ClNaO2 (space group C2/c), (1 0 0) surface, slab thickness = 8.7 Å by r2SCAN -> calculated Eg 3.1 eV
Mg2In9Ga (space group P4/mmm), Sn substituting for Mg, 1 in 4 by LDA -> DOS within ~0.4 eV of EF 0.432 states/eV per atom
Li2Ga2SeTe3 (space group C2) by MACE-MPA-0+D3(BJ) (machine-learned potential) -> cell volume per atom 27 Å³ per atom
AmClO (space group P4/nmm) by PBEsol (remark: doubtful) -> calculated Eg 0.0 eV
O4Sr2Zr (space group Pbam) by r2SCAN -> calculated smallest direct gap 4.072 eV
Pt4Si4Ti3 (space group C2/m), Ga_{Si} (next to 6 Pt and 3 Ti), 1 in every 12 substituted by optPBE-vdW (remark: doubtful: it includes the strain energy of another functional's geometry) -> substitutional energy 0.3 eV
Ag3Au5Ti4 (space group Imm2) by PET-OMat-S (machine-learned potential) -> ΔHf -0.2 eV atom⁻¹
Mg2ScZn (space group P4mm), (1 1 0) surface, slab thickness = 13.3 Å by vdW-DF -> work function φ 2.9 eV
AuK5O2Pt (space group P4/mmm), H_{i}^{0}, simulation box of 36 atoms by HSEsol -> calculated largest energy gap near the Fermi level 0.340 eV, calculated energy separation between the highest filled and lowest empty states 0.000 eV, total spin moment ms of the cell 1 Bohr magnetons, maximum local spin moment 0.132 Bohr magnetons
CoRuTaTi (space group Pmmm) by r2SCAN+rVV10 -> DOS within ~0.4 eV of EF 0.485 states/eV per atom, spin polarization ratio near the Fermi energy 46.70 %, maximum local spin moment 1.618 Bohr magnetons
Al2InNP2 (space group Imm2) by HLE17 -> calculated largest energy gap near the Fermi level 1.407 eV, calculated energy separation between the highest filled and lowest empty states 1.407 eV
Al2CuSe4 (space group P-42m), Vac_{Se}^{0}, relative to the pure elements, supercell of 28 atoms by r2SCAN -> E_f 1.8 eV
F6SrZn2 (space group C2/m) by HSE06 -> ΔHf -3.0 eV atom⁻¹
MgNY3 (space group R-3c), (10-10) surface, slab thickness = 5.9 Å by HSE06 -> work function φ 3.0 eV
BiSbTi2 (space group P21) by LDA (remark: doubtful: it includes the strain energy of another functional's geometry) -> ΔHf -0.4 eV atom⁻¹
AlCu2InSe4 (space group I-42m) by PBEsol -> elastic tensor component C44 34.35 GPa, VRH Poisson's ratio 0.336, aggregate compressional wave velocity VP 4.364 km/s, transverse acoustic velocity vT in polycrystalline form 2.167 km/s, θD from elastic constants 255.8 K
CuO6Ta2 (space group Imm2), Ti_{Ta}, 1 in every 8 substituted by r2SCAN+rVV10 -> total spin moment ms of the cell 3 Bohr magnetons, maximum local spin moment 0.678 Bohr magnetons
hilgardite-1A (B5Ca2ClH2O10), Vac_{H}^{0} (site 1 of 2), simulation box of 40 atoms by LAK -> total spin moment ms of the cell 1 Bohr magnetons, maximum local spin moment 0.532 Bohr magnetons
Pb3SSe3Sn (space group Cm), (0 1 0) surface, slab thickness = 6.4 Å by HSE12+SOC -> ionization energy 4.9 eV
Al2As4Ca3 (space group C2/c), In_{Al}, 1 in every 8 substituted by r2SCAN -> cell length a 13.01 Å, unit cell dimension b 10.15 Å, c lattice constant 6.678 Å, average bond length at the dopant site (4 nearest neighbors) 2.621 Å, ΔV_atom/V_atom 1.263 %
AuCu4 (space group I4/m), (110) surface, 8.3 Å film by PBEsol -> γ_surf 1.8 J m-2 [experimental value: Cu0.8Au0.2 (alloy): mean surface energy 1.16 J/m² (1123 K)]
Au5Ga2LaSn (space group P4/mmm), Vac_{Sn}^{0}, relative to the pure elements, supercell of 36 atoms by MACE-MPA-0 (machine-learned potential) -> E_f 0.7 eV
Ag2LaPd5 (space group I4/mmm), (1 0 0) surface, slab thickness = 4.2 Å by HSE06 -> calculated Eg 0.0 eV
Bi3Ge2O10Sb (space group P1) by HSE06 (remark: doubtful: it includes the strain energy of another functional's geometry) -> Bi2GeO5–Sb2GeO5 mixing energy (Cmc21 endmembers as reference) 2.962 meV/atom